Formula	Case	Theory	Remark	Result
Pt(111) without adsorbates	one impact of a neutral 6.8 eV Xe atom, incident at 30° from the normal, on a line that passes 0.85 Å from Pt at the top and 1.93 Å from Pt at the top, slab at 0 K, depths below the host's highest atom, negative above it	r2SCAN molecular dynamics	one trajectory, not a mean	projectile kinetic energy at 1.3 fs 6.86 eV; projectile kinetic energy at 24 fs 6.91 eV; projectile kinetic energy at 44.4 fs 6.92 eV; projectile kinetic energy at 64.9 fs 6.64 eV; projectile kinetic energy at 86.4 fs 5.33 eV; projectile kinetic energy at 118.6 fs 1.45 eV
rearranged form of amorphous SiO2 with F	one impact of a neutral 25 eV Ar atom, incident along the normal, aimed at a point 0.1 Å from the middle of the widest gap between the top atoms, on a line that passes 1.84 Å from F 0.5 Å below the top and 1.56 Å from O 1.2 Å below the top, slab at 0 K, at the moment of the greatest force on the projectile	r2SCAN molecular dynamics	the total energy wasn't well conserved; one trajectory, not a mean; a learned potential made the glass	projectile's kinetic energy 6.56 eV
fluorinated (-111) surface of monoclinic HfO2 with 18.3 fluorine atoms per square nanometer	one impact of a neutral 50 eV Ar atom, incident along the normal, on a line that passes 1.14 Å from F 1.0 Å above the top and 1.30 Å from Hf 0.5 Å below the top, slab at 0 K, depths below the host's highest atom, negative above it	r2SCAN molecular dynamics	one trajectory, not a mean	projectile kinetic energy at 0.6 fs 50.02 eV; projectile kinetic energy at 4.6 fs 49.95 eV; projectile kinetic energy at 8.7 fs 49.01 eV; projectile kinetic energy at 12.9 fs 44.03 eV; projectile kinetic energy at 17.4 fs 35.27 eV; projectile kinetic energy at 22.4 fs 28.74 eV
graphite(0001)	one impact of a neutral 5 eV Ar atom, incident at 45° from the normal, on a line that passes 1.90 Å from C at the top and 1.47 Å from C at the top, slab at 0 K, at the moment of the greatest force on the projectile	r2SCAN molecular dynamics	the total energy wasn't well conserved; one trajectory, not a mean	projectile's kinetic energy 2.73 eV
bare W(100)	one impact of a neutral 8 eV He atom, incident along the normal, on a line that passes 1.36 Å from W at the top and 1.23 Å from W 1.5 Å below the top, slab at 0 K, depths below the host's highest atom, negative above it	r2SCAN molecular dynamics	one trajectory, not a mean	projectile kinetic energy at 0.7 fs 7.97 eV; projectile kinetic energy at 4 fs 7.88 eV; projectile kinetic energy at 7.3 fs 7.63 eV; projectile kinetic energy at 10.8 fs 6.91 eV; projectile kinetic energy at 14.6 fs 4.73 eV; projectile kinetic energy at 19.1 fs 3.99 eV
clean Si(100) surface with the p(2×2) buckled-dimer reconstruction	one impact of a neutral 5 eV H atom, incident along the normal, aimed at a point 0.1 Å from the highest Si atom, on a line that passes 0.10 Å from Si at the top and 1.82 Å from Si 1.4 Å below the top, slab at 0 K, depths below the host's highest atom, negative above it	r2SCAN molecular dynamics	one trajectory, not a mean	projectile kinetic energy at 10.5 fs 5.77 eV; projectile kinetic energy at 12.5 fs 4.42 eV; projectile kinetic energy at 14.7 fs 4.10 eV
Mo(110) without adsorbates	one impact of a neutral 5 eV H atom, incident along the normal, on a line that passes 0.87 Å from Mo at the top and 0.84 Å from Mo 2.1 Å below the top, slab at 0 K, at the moment of the greatest force on the projectile	r2SCAN molecular dynamics	the total energy wasn't well conserved; one trajectory, not a mean; leaves out the loss to the electrons, which may be larger	projectile's kinetic energy 3.88 eV
initially bare Cu(111), after adding 9.1 Cl per nm²	one impact of a neutral 25 eV Ar atom, incident along the normal, aimed at a point 0.1 Å from the middle of the widest gap between the top atoms, on a line that passes 0.09 Å from Cu 0.5 Å below the top and 1.39 Å from Cu 2.5 Å below the top, slab at 0 K, depths below the host's highest atom, negative above it	r2SCAN molecular dynamics	one trajectory, not a mean	projectile kinetic energy at 46.6 fs 2.75 eV; projectile kinetic energy at 62.5 fs 3.10 eV; projectile kinetic energy at 79.1 fs 3.31 eV; projectile kinetic energy at 95.2 fs 3.43 eV; projectile kinetic energy at 111.1 fs 3.45 eV